According to MACE-MPA-0 (machine-learned potential), magnesium metasilicate ilmenite (+1.5% biaxial strain in the (0001) plane) has a strain-induced change in total energy of 6.430 meV/atom and an average in-plane stress (tensile positive) of 7.429 GPa.